DFT results

* Mg-doped GaP (F-43m, 7.7×10²⁰ cm⁻³, 3.12% of Ga sites substituted), without spin-orbit coupling, periodic arrangement of neutral dopant atoms, undoped bulk r2SCAN cell dimensions: r²SCAN (remark: not checked against measurements) band velocity relative to the undoped band's (corrected for the array's band folding, at the Fermi surface) 0.95, spectral weight kept by the unfolded band (at the Fermi surface) 93 %, share of the band on Mg (at the Fermi surface) 0.7 %, share of the band on the replaced atom before doping (at the Fermi surface) 0.8 %